| Compound | System | Theory | Remark | Result |
|---|---|---|---|---|
| bare β-Ga2O3(010) | ordered monolayer of the phosphonic acid C4H11O3P (R-PO(OH)2 → RPO3H* + H*, R = butyl, H* on a surface anion), 2.91 molecules per nm², 2 per cell | BEEF-vdW on rev-vdW-DF2 geometries | this kind of calculation missed its lab check; such changes were mostly too negative; protons moved, so the layer isn't quite the equation's product; includes a rearrangement of the surface | change in work function after coating, taken as the vacuum-level step with band bending neglected -0.83 eV |
| Ta(110) (clean surface) | ordered monolayer of the amine C8H19N (R-NH2 → RNH2*, R = octyl), surface density 5.21 molecules per nm², 2 in each cell | rev-vdW-DF2 | this kind of calculation missed its lab check; such changes were mostly too negative | change in work function after coating (Δφ) -3.05 eV |
| Pt(111) (clean surface) | ordered monolayer of the carboxylic acid C13H26O2 (R-COOH → RCOO* + ½ H2, R = dodecyl), surface density 3.75 molecules per nm², 1 in each cell | BEEF-vdW on rev-vdW-DF2 geometries | this kind of calculation missed its lab check; such changes were mostly too negative | change in work function after coating (Δφ) -1.69 eV |
| H/Ge(111) (1 ML, on-top sites) | ordered monolayer of the alkene C20H40 (Ge-H* + R-CH=CH2 → Ge-CH2CH2R*, R = octadecyl), surface density 3.61 molecules per nm², 1 in each cell | BEEF-vdW on rev-vdW-DF2 geometries | this kind of calculation missed its lab check; such changes were mostly too negative | change in work function after coating, taken as the vacuum-level step with band bending neglected -0.71 eV |
| bare WC(0001), ending in W | ordered monolayer of the amine C4H11N (R-NH2 → RNH2*, R = butyl), surface density 4.55 molecules per nm², 1 in each cell | r²SCAN+rVV10 on rev-vdW-DF2 geometries | this kind of calculation missed its lab check; such changes were mostly too negative | change in work function after coating (Δφ) -2.93 eV |
| Rh(111) (clean surface) | ordered monolayer of the thiol C12H23F3S (R-SH → RS* + ½ H2, R = 12,12,12-trifluorododecyl), surface density 4.6 molecules per nm², 2 in each cell | optB88-vdW on rev-vdW-DF2 geometries | this kind of calculation missed its lab check; such changes were mostly too negative; noisy by about 0.05 eV | change in work function after coating (Δφ) 0.21 eV |
| bare α-Al2O3(1-102) | ordered monolayer of the amine C12H27N (R-NH2 → RNH2*, R = dodecyl), 2.74 molecules per nm², 2 per cell | optB88-vdW on rev-vdW-DF2 geometries | this kind of calculation missed its lab check; such changes were mostly too negative | change in work function after coating, taken as the vacuum-level step with band bending neglected -2.05 eV |
| bare RuO2(110) | ordered monolayer of the thiol C6H6S (R-SH → RS* + H*, R = phenyl, H* on a surface anion), 2.55 molecules per nm², 1 per cell | rev-vdW-DF2 | this kind of calculation missed its lab check; r2SCAN+rVV10's magnetism here may be an artefact; such changes were mostly too negative; without spin, though the layer may be magnetic | change in work function after coating (Δφ) -1.19 eV |
| clean RuAl(110) surface | ordered monolayer of the alcohol C10H5F17O (R-OH → RO* + ½ H2, R = 1H,1H,2H,2H-perfluorodecyl), surface density 2.66 molecules per nm², 1 in each cell | optB88-vdW on rev-vdW-DF2 geometries | this kind of calculation missed its lab check; r2SCAN+rVV10's magnetism here may be an artefact; such changes were mostly too negative; noisy by about 0.05 eV | change in work function after coating (Δφ) 0.27 eV |
| bare NiAl(110) | ordered monolayer of the phosphonic acid C4H11O3P (R-PO(OH)2 → RPO3H* + ½ H2, R = butyl), 3.46 molecules per nm², 2 per cell | BEEF-vdW on rev-vdW-DF2 geometries | this kind of calculation missed its lab check; such changes were mostly too negative | change in work function after coating (Δφ) -1.66 eV |
| Ni(111) (clean surface) | ordered monolayer of the phosphonic acid C2H7O3P (R-PO(OH)2 → RPO3H* + ½ H2, R = ethyl), surface density 3.85 molecules per nm², 1 in each cell | optB88-vdW on rev-vdW-DF2 geometries | this kind of calculation missed its lab check; such changes were mostly too negative; noisy by about 0.05 eV | change in work function after coating (Δφ) -1.10 eV |
| bare rutile SnO2(110) | ordered monolayer of the phosphonic acid C12H24F3O3P (R-PO(OH)2 → RPO3H* + H*, R = 12,12,12-trifluorododecyl, H* on a surface anion), 3.11 molecules per nm², 2 per cell | r²SCAN+rVV10 on rev-vdW-DF2 geometries | this kind of calculation missed its lab check; sensitive to the slab's thickness; such changes were mostly too negative; a proton has passed between the heads, so the equation gives their average form | change in work function after coating, taken as the vacuum-level step with band bending neglected -0.79 eV |
| adsorbate-free monoclinic ZrO2(-111) surface | ordered monolayer of the thiol C6H5F9S (R-SH → RS* + H*, R = 1H,1H,2H,2H-perfluorohexyl, H* on a surface anion), surface density 3.38 molecules per nm², 3 in each cell | r²SCAN+rVV10 on rev-vdW-DF2 geometries | this kind of calculation missed its lab check; such changes were mostly too negative; protons moved, so the layer isn't quite the equation's product | change in work function after coating, taken as the vacuum-level step with band bending neglected 0.19 eV |
| bare AlN(10-10) | ordered monolayer of the carboxylic acid C7H5F9O2 (R-COOH → RCOO* + H*, R = 1H,1H,2H,2H-perfluorohexyl, H* on a surface anion), 2.16 molecules per nm², 1 per cell | optB88-vdW on rev-vdW-DF2 geometries | this kind of calculation missed its lab check; such changes were mostly too negative | change in work function after coating, taken as the vacuum-level step with band bending neglected -0.22 eV |
| bare GaN(10-10) | ordered monolayer of the alcohol C18H38O (R-OH → RO* + H*, R = octadecyl, H* on a surface anion), 2.43 molecules per nm², 2 per cell | BEEF-vdW on rev-vdW-DF2 geometries | this kind of calculation missed its lab check; such changes were mostly too negative | change in work function after coating, taken as the vacuum-level step with band bending neglected -0.17 eV |
| bare TiN(100) | ordered monolayer of the thiol C7H8S (R-SH → RS* + ½ H2, R = benzyl), 3.2 molecules per nm², 2 per cell | optB88-vdW on rev-vdW-DF2 geometries | this kind of calculation missed its lab check; such changes were mostly too negative; noisy by about 0.05 eV | change in work function after coating (Δφ) 0.99 eV |
| Pd(111) (clean surface) | ordered monolayer of the carboxylic acid C19H38O2 (R-COOH → RCOO* + ½ H2, R = octadecyl), surface density 5.09 molecules per nm², 1 in each cell | BEEF-vdW on rev-vdW-DF2 geometries | this kind of calculation missed its lab check; r2SCAN+rVV10's magnetism here may be an artefact; such changes were mostly too negative | change in work function after coating (Δφ) -1.19 eV |
| clean rutile GeO2(110) slab | ordered monolayer of the thiol C18H38S (R-SH → RS* + H*, R = octadecyl, H* on a surface anion), surface density 2.8 molecules per nm², 1 in each cell | r²SCAN+rVV10 on rev-vdW-DF2 geometries | this kind of calculation missed its lab check; sensitive to the slab's thickness; such changes were mostly too negative | change in work function after coating, taken as the vacuum-level step with band bending neglected -1.76 eV |
| bare TiC(100) | ordered monolayer of the amine C12H27N (R-NH2 → RNH2*, R = dodecyl), 5.36 molecules per nm², 1 per cell | r²SCAN+rVV10 on rev-vdW-DF2 geometries | this kind of calculation missed its lab check; such changes were mostly too negative | change in work function after coating (Δφ) -2.63 eV |
| bare Ti(0001) | ordered monolayer of the thiol C10H5F17S (R-SH → RS* + ½ H2, R = 1H,1H,2H,2H-perfluorodecyl), 2.25 molecules per nm², 1 per cell | rev-vdW-DF2 | this kind of calculation missed its lab check; r2SCAN+rVV10's magnetism here may be an artefact; such changes were mostly too negative; without spin, though the layer may be magnetic | change in work function after coating (Δφ) -0.78 eV |
| Cu(110) (clean surface) | ordered monolayer of the thiol C12H26S (R-SH → RS* + ½ H2, R = dodecyl), surface density 3.72 molecules per nm², 1 in each cell | BEEF-vdW on rev-vdW-DF2 geometries | this kind of calculation missed its lab check; without the metal adatoms that real thiolates bind; such changes were mostly too negative; a thicker slab binds a little more weakly | change in work function after coating (Δφ) -0.64 eV |
| H/Si(110) (1 ML, on-top sites) | ordered monolayer of the alkyne C6H10 (Si-H* + R-C≡CH → Si-CH=CHR*, R = butyl), surface density 3.19 molecules per nm², 2 in each cell | r²SCAN+rVV10 on rev-vdW-DF2 geometries | this kind of calculation missed its lab check; such changes were mostly too negative | change in work function after coating, taken as the vacuum-level step with band bending neglected -0.77 eV |
| Au(111) (clean surface) | ordered monolayer of the alcohol C8H18O (R-OH → RO* + ½ H2, R = octyl), surface density 5.49 molecules per nm², 2 in each cell | BEEF-vdW on rev-vdW-DF2 geometries | this kind of calculation missed its lab check; such changes were mostly too negative; without the herringbone reconstruction | change in work function after coating (Δφ) -0.50 eV |
| bare Ir(111) | ordered monolayer of the alkyne C8H6 (R-C≡CH → RCC* + ½ H2, R = phenyl), 5.24 molecules per nm², 2 per cell | r²SCAN+rVV10 on rev-vdW-DF2 geometries | this kind of calculation missed its lab check; such changes were mostly too negative | change in work function after coating (Δφ) -2.60 eV |
| pristine anatase TiO2(101) | ordered monolayer of the phosphonic acid C7H9O3P (R-PO(OH)2 → RPO3H* + H*, R = benzyl, H* on a surface anion), surface density 5.17 molecules per nm², 2 in each cell | optB88-vdW on rev-vdW-DF2 geometries | this kind of calculation missed its lab check; such changes were mostly too negative; protons moved, so the layer isn't quite the equation's product | change in work function after coating, taken as the vacuum-level step with band bending neglected -1.24 eV |
| adsorbate-free monoclinic HfO2(001) surface | ordered monolayer of the phosphonic acid C11H26NO3P (R-PO(OH)2 → RPO3H* + H*, R = 11-aminoundecyl, H* on a surface anion), surface density 3.79 molecules per nm², 1 in each cell | rev-vdW-DF2 | this kind of calculation missed its lab check; such changes were mostly too negative; the surface may rebuild to a lower form | change in work function after coating, taken as the vacuum-level step with band bending neglected -2.46 eV |
| bare Re(0001) | ordered monolayer of the amine C10H6F17N (R-NH2 → RNH2*, R = 1H,1H,2H,2H-perfluorodecyl), 3.05 molecules per nm², 1 per cell | r²SCAN+rVV10 on rev-vdW-DF2 geometries | this kind of calculation missed its lab check; such changes were mostly too negative | change in work function after coating (Δφ) -1.86 eV |
| clean MgO(100) surface | ordered monolayer of the thiol C6H6S (R-SH → RS* + H*, R = phenyl, H* on a surface anion), surface density 3.25 molecules per nm², 2 in each cell | BEEF-vdW on rev-vdW-DF2 geometries | this kind of calculation missed its lab check; such changes were mostly too negative; protons moved, so the layer isn't quite the equation's product | change in work function after coating, taken as the vacuum-level step with band bending neglected 0.61 eV |
| bare tetragonal SrTiO3(001), SrO-ended | ordered monolayer of the phosphonic acid C10H6F17O3P (R-PO(OH)2 → RPO3H* + H*, R = 1H,1H,2H,2H-perfluorodecyl, H* on a surface anion), surface density 2.2 molecules per nm², 2 in each cell | BEEF-vdW on rev-vdW-DF2 geometries | this kind of calculation missed its lab check; such changes were mostly too negative; protons moved, so the layer isn't quite the equation's product; includes a rearrangement of the surface | change in work function after coating, taken as the vacuum-level step with band bending neglected 2.52 eV |
| clean ZrN(100) surface | ordered monolayer of the thiol C18H38S (R-SH → RS* + ½ H2, R = octadecyl), surface density 4.77 molecules per nm², 1 in each cell | optB88-vdW on rev-vdW-DF2 geometries | this kind of calculation missed its lab check; such changes were mostly too negative; noisy by about 0.05 eV | change in work function after coating (Δφ) 0.94 eV |